Computed values

Crystal; Space group; Case; Theory; Result
Ge2SeS; Pmc21; -; AMSET without the carriers' screening of phonons (r2SCAN's bands fitted to HSE06's, with spin-orbit coupling); "ratio of POP to total scattering rate for holes in the pristine crystal at T = 600 K 86 %; ratio of the maximum p-type power factor along the best axis to the worst-axis power factor at the same carrier concentration (AMSET, 600 K) 3.0; maximum p-type power factor along the best axis at 600 K from AMSET 21.5 μW/(cm K²); AMSET-predicted p-type electrical conductivity at a carrier density of 10¹⁹ cm⁻³ and T = 600 K 19 S/cm; AMSET carrier mobility at a p-type doping level of 10¹⁹ cm⁻³ and T = 600 K 12 cm²/Vs"
Sn2SeS; P21/c; temperature: 600, bands: hse06, carriers: holes, doping: 19; AMSET without the carriers' screening of phonons (r2SCAN's bands fitted to HSE06's, with spin-orbit coupling); "ratio of POP to total scattering rate for holes in the pristine crystal at T = 600 K 88 %; hole POP scattering rate at 600 K (undoped crystal) 110.1 per ps; S (AMSET, p = 10¹⁹ cm⁻³, T = 600 K) 390 μV/K"